We ran PBEsol on Cu3Sc2Ti in Cmmm (at the lattice parameters of Sc2TiPd3) and found that its net magnetic moment μ is 0.1 μB per atom.
We ran HSE06 on ZrPtIn in P63/mmc and found that its calculated energy band gap is 0.0 eV.